Simulation summary

HLE17 run on LaP₂O₄I (P4/mmm, no. 123) finished: near-Fermi-level density of states (DOS, window half-width ≈ 0.2 eV) = 0.332 states/eV per atom